Simulation summary

At the r2SCAN+rVV10 level, an O atom (in a molecule with no bond to the surface; bonded to C; one of 6 alike) of intact adsorbed dicobalt hexacarbonyl tert-butylacetylene on amorphous SiO2 with 4.1 Si-CH3 per nm² (coverage 0.69 per nm²) (remark: one small patch, and a learned potential made the glass) shows an O–C bond length of 1.14 angstrom and a height relative to the topmost heavy atom of the surface before adsorption of 0.7 angstrom.
At the HSE06 on r2SCAN geometries level, an O atom (bonded to 3 In; 2.75 Å from the defect) at an O vacancy holding one H (charge +1; as H on metal; the missing O was bonded to 3 In; nearest metals In at 2.1 Å, In at 2.3 Å, In at 3.1 Å, In at 3.7 Å and In at 3.9 Å) in amorphous-phase In2O3 (remark: such values missed their lab check; a learned potential made the glass; includes a lasting rearrangement of the glass) shows a ¹⁷O QCC (C_Q) of 4.61 MHz.
According to r2SCAN+rVV10, Al(CH3)2Cl/GaN(10-10) (clean surface) (undissociated, 1.01 molecules/nm²) (remark: at best metastable, as a reacted form is lower in r2SCAN+rVV10) has a shortest bond length between an Cl atom of the adsorbate and an Ga atom of the surface of 2.31 angstrom, a shortest bond length between an Al atom of the adsorbate and an N atom of the surface of 1.91 angstrom, a largest change in Al-Cl bond length on adsorption of 0.293 angstrom, a largest change in Al-C bond length on adsorption of 0.023 angstrom and a largest change in C-H bond length on adsorption of 0.011 angstrom.
According to r2SCAN+rVV10, the etch step (*C)3Si(OH) + HCl(g) → (*C)3SiCl + H2O(g) (HCl replacing OH) on 4H-SiC(0001) with a monolayer of OH (one on each top-layer Si) (computational cell spanning 0.98 nm² in the surface plane) (remark: this method missed its lab check on barriers; on the hexagonally stacked one of this polytype's two terraces; the saddle may be that of another motion) has a forward barrier from the adsorbed state of 2.65 eV, a saddle-point energy relative to the separated-reactant asymptote of 2.31 eV and a reverse barrier height measured from the adsorbed product state of 2.39 eV.
At the LAK on r2SCAN geometries level, an O atom (bonded to 3 In and 1 Zn; 2.95 Å from the defect) at an O vacancy (charge +2; the missing O was bonded to 2 In and 2 Zn; nearest metals Zn at 1.9 Å, In at 2.2 Å, In at 2.3 Å, Zn at 2.5 Å and In at 3.6 Å) in amorphous In-Ga-Zn-O (In:Ga:Zn = 3:1:2) (remark: such values missed their lab check; a learned potential made the glass) shows a ¹⁷O QCC (C_Q) of 3.00 MHz.
At the r2SCAN with HSE06 band edges level, a rhenium-for-tantalum substitution in B-tantalum pentoxide (μi = μi(pure element) for every species) (remark: not checked against measurements) shows a defect formation energy with EF halfway between the VBM and CBM of 5.03 eV and a defect charge state q (EF at midgap) of 2 e.
According to rev-vdW-DF2//r2SCAN+rVV10, the reaction MoCp2H2 → C10H11Mo* + H* (by C-H scission; MoCp2H2 = bis(cyclopentadienyl)dihydridomolybdenum) at a full inhibitor layer of acetic acid (bound by AcOH → C2H3O* + O* + ½ H2; 3.9 per nm²), less one molecule per cell, on bare (110) face of molybdenum (cell footprint 1.54 nm²) (remark: not checked against measurements; the inhibitors move aside, over an unknown barrier) has a ΔE‡ relative to the separated reactants of 0.54 eV, an activation energy Ea referenced to the adsorbed state of 1.53 eV and a transition-state energy difference between the inhibited and uninhibited surfaces (inhibited − uninhibited, each at its best site) of 3.30 eV.
At the r²SCAN level, O at an interstitial site in amorphous In-Ga oxide (In:Ga = 2:1 at. ratio) (Fermi level at the conduction band edge, relative to ½O2) (remark: a learned potential made the glass; not checked against measurements, and a related check on crystals missed) shows a formation energy spread (1σ) over sites at charge 0 of 0.18 eV and a formation energy spread (1σ) over sites at charge -2 of 0.32 eV.